Computed values

With HISS, we obtain for the F_O defect in a-Ga-Zn-O (Ga/Zn = 5/1) (O site, originally CN = 3 with r(O–Ga) = 1.84, 1.86 Å and r(O–Zn) = 2.03 Å) (remark: a learned potential made the glass; not checked against measurements; one site in one model; it settled at another place or with other bonds) a Fermi level, counted upwards from the conduction band minimum, at which the ion takes two electrons and parts into a neutral O vacancy and a distant ion (charge +1) of -0.43 eV.
Calculations on Cl on O's site in amorphous In-Zn oxide (In:Zn = 2:1) (at an O site originally bonded to In at 2.07 Å, In at 2.15 Å, In at 2.23 Å, In at 2.52 Å) with HSE06 (remark: a learned potential made the glass; not checked against measurements; one site in one model; includes a lasting rearrangement of the glass) yield a Fermi level, counted upwards from the conduction band minimum, at which the ion takes two electrons and parts into a neutral O vacancy and a distant ion (charge +1) of 0.68 eV.
Calculations on the F_O defect in a-In-Ga-O (In/Ga = 2/1) (first shell of the O site before the defect is introduced: Ga at 1.81 Å, In at 2.14 and 2.28 Å) with HISS (remark: a learned potential made the glass; not checked against measurements; one site in one model) yield a Fermi level, counted upwards from the conduction band minimum, at which the ion takes two electrons and parts into a neutral O vacancy and a distant ion (charge +1) of 0.63 eV.
Calculations on a-InGaZnO (In:Ga:Zn = 3:2:1) with one O atom replaced by F (first shell of the O site before the defect is introduced: Zn at 2.01 Å, In at 2.04 and 2.10 Å) with r2SCAN (remark: a learned potential made the glass; not checked against measurements; one site in one model) yield a Fermi level, counted upwards from the conduction band minimum, at which the ion takes two electrons and parts into a neutral O vacancy and a distant ion (charge +1) of 0.72 eV.
With HSE06 (relaxed in HSE06), we obtain for a-InGaZnO (In:Ga:Zn = 10:1:1) with one O atom replaced by F (at an O site with original In–O bond lengths of 2.09, 2.15, 2.26 and 2.42 Å) (remark: a learned potential made the glass; not checked against measurements; one site in one model) a Fermi level, counted upwards from the conduction band minimum, at which the ion takes two electrons and parts into a neutral O vacancy and a distant ion (charge +1) of 0.71 eV.
Calculations on F on O's site in amorphous In-Ga-Zn oxide (In:Ga:Zn = 5:1:3) (at an O site originally bonded to Zn at 1.99 Å, In at 2.05 Å, In at 2.09 Å) with HSE06 (relaxed in HSE06) (remark: a learned potential made the glass; not checked against measurements; one site in one model) yield a Fermi level, counted upwards from the conduction band minimum, at which the ion takes two electrons and parts into a neutral O vacancy and a distant ion (charge +1) of 0.46 eV.
With HSE06 (relaxed in HSE06), we obtain for fluorine incorporated in place of oxygen in the amorphous InGaZnO₄ network (parent site O, CN = 4: Zn (1.91 Å), In (2.16, 2.16, 2.29 Å)) (remark: a learned potential made the glass; not checked against measurements; one site in one model) a Fermi level, counted upwards from the conduction band minimum, at which the ion takes two electrons and parts into a neutral O vacancy and a distant ion (charge +1) of 0.68 eV.
With HSE06, we obtain for Cl on O's site in amorphous In-Ga-Zn oxide (In:Ga:Zn = 4:1:1) (at an O site originally bonded to Zn at 1.96 Å, In at 2.09 Å, In at 2.14 Å, In at 2.20 Å) (remark: a learned potential made the glass; not checked against measurements; one site in one model; includes a lasting rearrangement of the glass) a Fermi level, counted upwards from the conduction band minimum, at which the ion takes two electrons and parts into a neutral O vacancy and a distant ion (charge +1) of 0.77 eV.
Calculations on a-InGaZnO (In:Ga:Zn = 3:1:1) with one O atom replaced by Cl (on a host O site, original nearest neighbours Zn (2.00 Å), Zn (2.06 Å), In (2.12 Å) and In (2.21 Å)) with r2SCAN (remark: a learned potential made the glass; not checked against measurements; one site in one model) yield a Fermi level, counted upwards from the conduction band minimum, at which the ion takes two electrons and parts into a neutral O vacancy and a distant ion (charge +1) of 1.11 eV.
With HSE06, we obtain for a-InGaZnO (In:Ga:Zn = 1:4:1) with one O atom replaced by F (at the position of a host O atom formerly bound to Ga (1.83 Å), Ga (1.87 Å) and Ga (1.97 Å)) (remark: a learned potential made the glass; not checked against measurements; one site in one model) a Fermi level, counted upwards from the conduction band minimum, at which the ion takes two electrons and parts into a neutral O vacancy and a distant ion (charge +1) of 0.41 eV.
Calculations on the Cl_O defect in a-In-Ga-O (In/Ga = 1/1) (parent site O, CN = 4: Ga (2.02 Å), In (2.09, 2.17, 2.33 Å)) with HSE06 (relaxed in HSE06) (remark: a learned potential made the glass; not checked against measurements; one site in one model) yield a Fermi level, counted upwards from the conduction band minimum, at which the ion takes two electrons and parts into a neutral O vacancy and a distant ion (charge +1) of 0.04 eV.